First-principles data

| Compound | Symmetry | Method | Result |
|---|---|---|---|
| hexagonal PtSrSb | P-6m2 | SCAN | V/N 26 Å3/atom |
| triclinic Bi2Cs2O5 | P1 | MACE-MPA-0+D3(BJ) (machine-learned potential) | E_form -1.4 eV atom⁻¹ |